First-principles data

HSE06 (VASP, on relaxed structures, force limit: 0.015, mesh: 3) run on As hop at a rough Si(001)–SiO2 boundary (path Si²⁺-O-Si⁴⁺, across 15, θ(Si-O-Si) = 142°) finished: defect formation energy relative to the atom in c-Si = 1.68 eV
r2SCAN (CP2K, relaxed, arrangements: 3) run on Si⁰→Si¹⁺→O diffusion step of helium at the (110)-oriented Si/SiO2 boundary (interface model B, entry no. 28, Si–Si = 2.34 Å, Si–O–Si = 133°) finished: defect formation energy relative to the atom in c-Si = -1.16 eV
HSE06 hybrid DFT run on O–Si(IV)–O diffusion step for germanium at the model D interface between Si(110) and SiO2 (around site 12, with Si–O–Si angles of 128° and 127°) finished: defect formation energy relative to the atom in c-Si = 3.88 eV, E_final − E_initial for the jump = 0.950 eV, hopping barrier = 2.86 eV
HSE06 (CP2K, on relaxed structures) run on site-to-site hopping of antimony along the Si⁰–Si²⁺–O linkage at the SiO2/Si(001) boundary (model A, entry 28, Si–Si bond of 2.35 Å, Si–O–Si bond angle of 141°) finished: defect formation energy relative to the atom in c-Si = 4.41 eV
HSE06 (CP2K, on relaxed structures) run on single Bi hop via Si⁰-Si²⁺-O (Si(001)/SiO2 interface, model B, entry #60, r(Si-Si) = 2.37 Å, θ(Si-O-Si) = 158°) finished: defect formation energy relative to the atom in c-Si = 0.96 eV
HSE06 hybrid DFT run on C hop at a rough Si(001)–SiO2 boundary (path Si²⁺-O-Si⁴⁺, across 26, θ(Si-O-Si) = 159°) finished: defect formation energy relative to the atom in c-Si = 4.07 eV, E_final − E_initial for the jump = 0.340 eV, hopping barrier = 0.34 eV
HSE06 (CP2K, on relaxed structures) run on B hopping along Si⁰-Si²⁺-O at a Si(001)/SiO2 interface, model B (entry 12: Si-Si 2.34 Å, Si-O-Si 138°) finished: defect formation energy relative to the atom in c-Si = 2.40 eV
r2SCAN (CP2K, relaxed, arrangements: 3, cutoff ry: 1600, force limit: 0.015) run on Si hopping along O-Si⁴⁺-O at a Si(110)/SiO2 interface, model C (around 1: Si-O-Si 123° and 144°) at +3.2% strain finished: defect formation energy relative to the atom in c-Si = 3.33 eV
HSE06 hybrid DFT run on tellurium diffusion via O-Si⁴⁺-O around site 1 in amorphous SiO2 model A (Si-O-Si bond angles of 119° and 138°) finished: defect formation energy relative to the atom in c-Si = 1.59 eV
HSE06 hybrid DFT run on phosphorus moving along the Si(0)-Si(III)-O linkage at the interface of (110) silicon with SiO2 (model C, entry 40, 2.34 Å Si-Si bond, 140° Si-O-Si angle) finished: defect formation energy relative to the atom in c-Si = 2.51 eV, E_final − E_initial for the jump = 0.970 eV, hopping barrier = 1.60 eV
HSE06 (VASP, on a learned potential's structure, repeats: 2x1x1) run on a-SiO2 model D O migration path O→Si⁴⁺→O (site 40, θ(Si-O-Si) = 123°, 128°) finished: defect formation energy relative to the atom in c-Si = 3.72 eV
PET-MAD (a learned potential) run on O migration along Si³⁺–AlH–Ge (AlH substituting for O and Ge for Si³⁺) in model D of the Si(110)/SiO2 interface (crossing 13, Si–O–Si angle 137°) finished: defect formation energy relative to the atom in c-Si = -2.28 eV, E_final − E_initial for the jump = 1.56 eV
HSE06 hybrid DFT run on O hopping along Si³⁺-GeH2(for O)-Si⁴⁺ at a Si(111)/SiO2 interface, model A (across 22: Si-O-Si 141°) at +2.0% strain finished: defect formation energy relative to the atom in c-Si = -0.38 eV, E_final − E_initial for the jump = -0.180 eV
HSE06 hybrid DFT run on Te hopping along As(for O)-Si⁴⁺-CH2(for O) in amorphous SiO2, model C (around 80: Si-O-Si 138° and 139°) finished: defect formation energy relative to the atom in c-Si = -0.75 eV
HSE06 hybrid DFT run on Ga hop across Si-O-Si unit no. 47 (167°), along Si(IV)-O-Si(IV), in SiO2 glass with an oxygen monovacancy finished: defect formation energy relative to the atom in c-Si = 2.67 eV, E_final − E_initial for the jump = -0.140 eV, hopping barrier = 0.0200 eV
r2SCAN (VASP, relaxed, arrangements: 3, cutoff ev: 650, force limit: 0.01) run on Mg diffusion jump via O-Sn-O, with Sn occupying the Si⁴⁺ site, in SiO2/Si(110) interface model B (around site 23, ∠Si-O-Si = 139° and 128°) finished: defect formation energy relative to the atom in c-Si = -5.27 eV
HSE06 (VASP, on relaxed structures) run on atom of potassium moving across linkage 15 (Si²⁺-O-Si⁴⁺, bond angle of 142 degrees) in model A of the interface between Si(001) and SiO2 finished: defect formation energy relative to the atom in c-Si = -6.48 eV
r2SCAN (CP2K, on a learned potential's structure) run on a-SiO2 model A at +2.0% applied strain with Sr migrating along O-Si(IV)-O around site 110 (Si-O-Si = 150° and 144°) finished: defect formation energy relative to the atom in c-Si = -1.49 eV
HSE06 hybrid DFT run on interfacial Si diffusion step in Ge-substituted Si(001)/SiO2 model A (route Si³⁺–Ge–Si⁴⁺, Ge at the O position, across #1, θ(Si–O–Si) = 118°) finished: defect formation energy relative to the atom in c-Si = 2.65 eV, E_final − E_initial for the jump = -0.540 eV, hopping barrier = 0.26 eV
HSE06 (VASP, on relaxed structures, arrangements: 3) run on sulfur diffusion along Si¹⁺-O-Si⁴⁺ in model C of the Si(110)/SiO2 interface (across path 10, Si-O-Si bond angle 135°) finished: defect formation energy relative to the atom in c-Si = 0.91 eV
r2SCAN (VASP, relaxed, mesh: 1, repeats: 2x1x1, spin orbit: False) run on Pb migration along the O–Ge–O path (Ge substituting for Si⁴⁺) at the Si(111)/SiO2 interface (model A, around site 1, Si–O–Si angles of 117° and 117°) finished: defect formation energy relative to the atom in c-Si = 0.33 eV
r2SCAN (VASP, relaxed, arrangements: 8, force limit: 0.015) run on Be migration along the O–Ge–O path in amorphous SiO2 with Ge substituted for Si⁴⁺ (model E, site 141, Si–O–Si angles 164° and 120°) finished: defect formation energy relative to the atom in c-Si = -0.86 eV
HSE06 hybrid DFT run on Cs migration along the NH–Si⁴⁺–O path (NH replacing O) in amorphous SiO2 (model A, around site 116, Si–O–Si angles of 154° and 141°) finished: defect formation energy relative to the atom in c-Si = -5.14 eV, E_final − E_initial for the jump = 1.34 eV, hopping barrier = 2.75 eV
HSE06 (VASP, on relaxed structures, arrangements: 3) run on As migration along O-Si⁴⁺-S (S substituting for O) at the Si(110)/SiO2 interface under -5.0% strain (model E, site 20, Si-O-Si angles 148° and 132°) finished: defect formation energy relative to the atom in c-Si = 4.53 eV
HSE06 hybrid DFT run on F hop along Si(0)-Si(+1)-O (thick Si(001)/SiO2 interface, model G, entry #30, r(Si-Si) = 2.33 Å, θ(Si-O-Si) = 138°) finished: defect formation energy relative to the atom in c-Si = -0.03 eV
PET-MAD (a learned potential) run on S hopping along Si⁰-Si²⁺-Ge(for O) at a Si(001)/SiO2 interface, model B (entry 45: Si-Si 2.33 Å, Si-O-Si 149°) at -1.0% strain finished: defect formation energy relative to the atom in c-Si = -0.87 eV
r2SCAN (VASP, on a learned potential's structure, mesh: 2) run on Si hopping along Si⁰-C(for Si²⁺)-O at a Si(110)/SiO2 interface, model G (entry 40: Si-Si 2.35 Å, Si-O-Si 145°) at +1.0% strain finished: defect formation energy relative to the atom in c-Si = 0.15 eV
HSE06 hybrid DFT run on H hopping along P(for O)-Si⁴⁺-CH2(for O) in amorphous SiO2, model E (around 31: Si-O-Si 120° and 120°) finished: defect formation energy relative to the atom in c-Si = -2.91 eV, hopping barrier = 2.80 eV